Computed values

Si(111) with a single hydrogen atom chemisorbed on each first-layer silicon atom, etch step (*Si)3Si• + Br2(g) → (*Si)3SiBr + Br(g) (the dangling bond taking Br from Br2), 1.15 nm² surface cell by r²SCAN+rVV10 (remark: its k-points omit Γ, so the gap may be too wide) -> E_HOMO − E_vac of the slab before reaction -5.06 eV, lowest unoccupied orbital energy of the initial slab on the absolute vacuum scale -3.96 eV, slab HOMO energy vs. vacuum after reaction, with any gas-phase product removed -5.25 eV, vacuum-aligned lowest unoccupied level of the product slab, free of gaseous products -3.82 eV
a-SiO2 with a surface OH coverage of 4.1 per nm², inhibitor layer of ethanol (bound by EtOH + OH* → C2H5O* + H2O), 1.45 nm² surface unit cell, packing density 0.7 molecules/nm² by r²SCAN+rVV10 (remark: one patch of a glass that a learned potential made; the slab has a lower form; this layer may not form) -> highest occupied level of the slab relative to vacuum -8.04 eV, conduction band minimum of the slab relative to vacuum -1.86 eV